CaSn3 on Cd2SeTe(001) | r2SCAN with HSE06 band edges (remark: this method failed its lab check) | Schottky barrier height for electrons -0.37 eV | Schottky barrier height for holes 1.47 eV
Re(0001) on ZrO2(001) (baddeleyite structure) | r2SCAN+rVV10 with HSE06 band edges | Schottky barrier height for electrons 1.47 eV
ZrVSi on top of H-terminated diamond(110) | r2SCAN with HSE06 band edges (remark: this method failed its lab check) | Schottky barrier height for electrons 4.85 eV | Schottky barrier height for holes 0.44 eV
GaN with a BeHfO₃ overlayer | r2SCAN with hybrid band edges (remark: a learned potential made the glass; this method failed a lab check: barrier for electrons) | electron tunneling barrier 2.216 eV
H interstitial at the interface between TiN(111) and 4H-SiC(0001), 3.05×10¹⁴ per cm² | DFT (r2SCAN) (remark: the cell has a built-in field; an idealized interface; this method failed its lab check on Si and Ge) | Φ_Bn 1.33 eV | barrier height for hole injection from the contact 1.27 eV
Ti₃Ir on top of Si(100) | r2SCAN with HSE06 band edges (remark: this method failed its lab check) | Schottky barrier height for electrons 0.33 eV | Schottky barrier height for holes 0.79 eV
P4/mmm MnPd(110) contact on F4̄3m BeS(110) | r2SCAN+rVV10 with HSE06 band edges (remark: this method failed a lab check: a barrier's change between two metals on one substrate) | Schottky barrier height for electrons 1.66 eV | Schottky barrier height for holes 2.42 eV
TiSi on top of Si(110), with Ga segregated at the interface | r2SCAN with HSE06 band edges (remark: this method failed its lab check) | Schottky barrier height for electrons 0.49 eV | Schottky barrier height for holes 0.63 eV
Fd3̄m YRh₂(110) contact on F4̄3m LuNiSb(110) | r2SCAN+rVV10 with HSE06 band edges (remark: this method failed a lab check: a barrier's change between two metals on one substrate) | Schottky barrier height for electrons 0.39 eV | Schottky barrier height for holes -0.05 eV
Ga₂O₃(010) (β-gallia type)–Cr(110) interface | r2SCAN+rVV10 with HSE06 band edges (remark: the interface didn't stay intact) | Schottky barrier height for electrons 0.36 eV
ScRh on top of AlN(0001̄) | r2SCAN with HSE06 band edges (remark: this method failed its lab check) | Schottky barrier height for electrons 2.62 eV | Schottky barrier height for holes 2.98 eV
P4₂/mnm MoO₂(101) contact on Pca2₁ HfO₂(210) | r2SCAN+rVV10 with HSE06 band edges (remark: this method failed a lab check: a barrier's change between two metals on one substrate) | Schottky barrier height for electrons 2.32 eV | Schottky barrier height for holes 3.72 eV
Pnma PtSi(011) contact on R3̄m YOF(011̄2) | r2SCAN+rVV10 with HSE06 band edges (remark: this method failed a lab check: a barrier's change between two metals on one substrate) | Schottky barrier height for electrons 2.13 eV | Schottky barrier height for holes 4.53 eV
HfTe₂/single-layer HfSe₂ | r2SCAN+rVV10 with HSE06 band edges (remark: this method failed a lab check: a barrier's change between two contacts, against spectra) | Schottky barrier height for electrons 0.251 eV | Schottky barrier height for holes 0.885 eV
Au(001) on SrO-ended SrTiO3(001) (cubic perovskite structure) | r2SCAN+rVV10 with HSE06 band edges | Schottky barrier height for electrons 1.85 eV
Cmcm ScGe(111) contact on P6₃/mmc GaSe(0001) | r2SCAN+rVV10 with HSE06 band edges (remark: this method failed a lab check: a barrier's change between two metals on one substrate) | Schottky barrier height for electrons 0.38 eV | Schottky barrier height for holes 1.41 eV
Pm3̄m MgPd(110) contact on R3c BiFeO₃(112̄0) | r2SCAN+rVV10 with HSE06 band edges (remark: this method failed a lab check: a barrier's change between two metals on one substrate) | Schottky barrier height for electrons 0.89 eV | Schottky barrier height for holes 2.49 eV
NbRh on top of Ge(100) | r2SCAN with HSE06 band edges (remark: this method failed its lab check) | Schottky barrier height for electrons 0.51 eV | Schottky barrier height for holes 0.14 eV
4H-SiC with a La₀.₇Lu₀.₃O₁.₀₉N₀.₂₇ overlayer | r2SCAN with hybrid band edges (remark: a learned potential made the glass; this method failed a lab check: barrier for electrons) | electron tunneling barrier -0.135 eV
Fm3̄m Rh(100) contact on Fd3̄m Si(100) | r2SCAN+rVV10 with HSE06 band edges (remark: this method failed a lab check: a barrier's change between two metals on one substrate) | Schottky barrier height for electrons 0.58 eV | Schottky barrier height for holes 0.54 eV [lab value: Rh on Si: Schottky barrier for electrons = 0.72 eV (300 K, n-type, highest reported value)]
Pnma PtSi(100) contact on Fd3̄m Ge(111) | r2SCAN+rVV10 with HSE06 band edges (remark: this method failed a lab check: a barrier's change between two metals on one substrate) | Schottky barrier height for electrons 0.81 eV | Schottky barrier height for holes -0.14 eV
C2/m TaSb₂(201̄) contact on I4̄2d SiO₂(100) | r2SCAN+rVV10 with HSE06 band edges (remark: this method failed a lab check: a barrier's change between two metals on one substrate) | Schottky barrier height for electrons 3.01 eV | Schottky barrier height for holes 4.81 eV
4H-SiC with an Al₀.₈Nb₀.₂O₁.₇ overlayer | r2SCAN with hybrid band edges (remark: a learned potential made the glass; this method failed a lab check: barrier for electrons) | electron tunneling barrier 0.598 eV
Zr2Ga on H-terminated diamond(001) | r2SCAN with HSE06 band edges (remark: this method failed its lab check) | Schottky barrier height for electrons 4.78 eV | Schottky barrier height for holes 0.52 eV
Fm3̄m Ag(110) contact on I4₁22 CdAs₂(110) | r2SCAN+rVV10 with HSE06 band edges (remark: this method failed a lab check: a barrier's change between two metals on one substrate) | Schottky barrier height for electrons 0.21 eV | Schottky barrier height for holes 0.70 eV
Au3In on ZnO(000-1) | r2SCAN with HSE06 band edges (remark: this method failed its lab check) | Schottky barrier height for electrons 0.70 eV | Schottky barrier height for holes 1.80 eV
Mg in place of Ga or In at the interface of TiN(001) on In0.5Ga0.5As(001), 1.44×10¹⁴ per cm² | DFT (r2SCAN) (remark: the Fermi level reaches a band edge; an idealized interface; this method failed its lab check on Si and Ge) | Φ_Bn 0.37 eV | barrier height for hole injection from the contact -0.08 eV
CoIn3 on Si(110) | r2SCAN with HSE06 band edges (remark: this method failed its lab check) | Schottky barrier height for electrons 0.63 eV | Schottky barrier height for holes 0.48 eV
rock salt-structured CaO(001)–W(110) interface | r2SCAN+rVV10 with HSE06 band edges | Schottky barrier height for electrons 2.17 eV
HfSi on top of O-terminated diamond(100) | r2SCAN with HSE06 band edges (remark: this method failed its lab check) | Schottky barrier height for electrons 3.01 eV | Schottky barrier height for holes 2.28 eV
ScB₁₂ on top of Ge(111) | r2SCAN with HSE06 band edges (remark: this method failed its lab check) | Schottky barrier height for electrons 0.23 eV | Schottky barrier height for holes 0.42 eV
P63/mmc Zn(0001) on P3121 AlPO4(0001) | r2SCAN+rVV10 with HSE06 band edges (remark: this method failed a lab check: a barrier's change between two metals on one substrate) | Schottky barrier height for electrons 3.30 eV | Schottky barrier height for holes 4.55 eV